First-principles data

According to r2SCAN, a free-standing 0.82 nm diameter [001] nanowire of HfSi2 (space group Cmcm) (12 atoms per repeat, as Hf4Si8, 300 K, current along the wire, by projection on atomic spheres) (remark: magnetic here, unlike the bulk, perhaps spuriously; functionals differ widely on its moments; another spin state competes) has a share of the ballistic conductance (on the undercoordinated atoms) of 87.0 %.
At the transition-state theory on RPBE//r2SCAN+rVV10 level, the reaction NMe2* → MeN=CH2* + H* (ligand's decomposition on a metal; following HNMe2 → NMe2* + H) on bare Co(0001) (0.84 nm² cell) shows a log10 of the rate constant of crossing the barrier in s⁻¹ (100 °C) of 3.6, a log10 of the rate constant of crossing the barrier in s⁻¹ (200 °C) of 5.6, a log10 of the rate constant of crossing the barrier in s⁻¹ (300 °C) of 6.9 and a log10 of the rate constant of crossing the barrier in s⁻¹ (400 °C) of 7.9.
At the r2SCAN+rVV10 on rev-vdW-DF2 geometries level, an ordered monolayer of the thiol C12H26S (R-SH → RS* + ½ H2, R = dodecyl) on clean palladium (111) surface (4.36 molecules/nm², 2 per cell) (remark: not checked against measurements; r2SCAN+rVV10's magnetism here may be an artefact) shows a reaction energy per molecule (from the uncoated surface and the gas, negative if favourable) of -2.72 eV and a work function of the uncoated surface of 5.34 eV.
At the transition-state theory on r2SCAN+rVV10 level, the reaction SiH2Cl2 → SiH2Cl* + Cl* (dissociative adsorption) on pristine Au(111) surface (1.16 nm² supercell) (remark: this method missed its lab check on barriers; a lower path may exist) shows a log10 of the rate constant of crossing the barrier in s⁻¹ (from the adsorbed state, 300 °C) of 2.7 and a log10 of the rate constant of crossing the barrier in s⁻¹ (from the adsorbed state, 400 °C) of 4.1.